Computed values

At the r2SCAN + SOC level, AgMn2Te4 (Fd-3m) shows a spin-only saturation magnetization μ₀M_s of 0.43 T.

According to r²SCAN, MgZr(BO3)2 (R-3) has a mh (∥ ab) of 2.2 m₀ and a hole eff. mass (c direction) of 5.7 m₀.

According to r2SCAN+rVV10, Rb4Sc3UTe8 (R-3m) has a formation enthalpy of -1.40 eV per atom.

At the r²SCAN level, CaNiGa (P4/nmm) (remark: metallic, and in good metals electrons carry most of the heat) shows a ratio of bulk to shear moduli (K/G) of 1.85, a longitudinal sound velocity of 4.40 km s⁻¹, a shear wave velocity of 2.46 km s⁻¹, a Debye velocity of 2.74 km s⁻¹, a θ_Debye of 301 K and a minimal lattice thermal conductivity (k_min) of 0.71 W m⁻¹ K⁻¹.

At the r2SCAN+U level, CoSn2O5 (Cmcm) shows an absolute local spin moment on Co including SOC of 2.55 μB.

At the r2SCAN+U level, Rb2MnO4 (Pnma) shows a shear modulus of elasticity of 14.8 GPa, an elastic modulus of 37.9 GPa, a Poisson's ratio ν of 0.28, a mass density of 3.75 g/cc, a bulk modulus B of 28.4 GPa and an AU of 0.07.

According to r2SCAN+rVV10, CsK2InAs2 (Ibam) has a K quadrupolar coupling constant CQ (absolute value) of 4.70 MHz, a maximum potassium nuclear quadrupole resonance (NQR) frequency of 2.41 MHz, a Vzz at the In nucleus of 1.11 ×10²¹ V/m², an EFG asymmetry (In) of 0.91, an In quadrupolar coupling constant CQ (absolute value) of 20.7 MHz and a maximum indium nuclear quadrupole resonance (NQR) frequency of 3.20 MHz.

At the r2SCAN+U+rVV10 level, (NH4)2MnCl6 (I4/m) shows an E_above_hull of 0.0 meV per atom and a mass density of 2.23 g/cc.

At the r²SCAN level, Ca2Ni4SnSi (P-3m1) shows a Fermi-level DOS including spin-orbit effects of 0.53 per eV per atom.

According to r²SCAN, BaAg2Ta2O7 (I4/mmm) has an E(VB) − E(VB−1) of 0.17 eV.

At the r²SCAN level, Sr2SiN2 (Cmce) shows an imaginary part of the dielectric constant due to interband transitions at 0.5 eV of 7.5, an imaginary part of the dielectric constant due to interband transitions at 0.75 eV of 1.5, an imaginary part of the dielectric constant due to interband transitions at 1 eV of 0.61, an imaginary part of the dielectric constant due to interband transitions at 1.25 eV of 0.65, an imaginary part of the dielectric constant due to interband transitions at 1.5 eV of 0.93 and an imaginary part of the dielectric constant due to interband transitions at 2 eV of 1.6.

According to r²SCAN, Y2Pd3In5 (Cmc2_1) has a formation enthalpy of -0.72 eV per atom.

According to r²SCAN, SrMgAgAl2 (Imm2) has a 450 nm reflectance of 58 %, a 550 nm reflectance of 62 %, a 633 nm reflectance of 59 % and a 650 nm reflectance of 57 %.

According to r²SCAN, Zr3Pd2In3 (P-62m) has a nearest-neighbour Zr–Pd distance of 2.82 Å and a nearest-neighbour Pd–In distance of 2.93 Å.

At the r2SCAN+U level, VO2 (Pnma) shows an electron DOS effective mass of 1.4 m₀, a NC (300 K) of 4e+19 per cm³, a spacing of the two lowest conduction bands in the spin channel of the CBM of 0.13 eV, an exchange splitting between the conduction band minima of the two spin channels of 0.90 eV, an effective mass (holes) of 1.8 m₀ and a mh* (DOS) of 1.9 m₀.

At the r2SCAN+rVV10 level, RbBiIn2Br6 (R3) shows a rubidium 4p occupation number per atom of 6.0, a DOS-weighted average of E − E_VBM over occupied Rb 4p states of -10.05 eV, a bismuth 6s occupation number per atom of 2.0, a DOS-weighted average of E − E_VBM over occupied Bi 6s states of -9.95 eV, a bismuth 6p occupation number per atom of 2.0 and an indium 5s occupation number per atom of 1.9.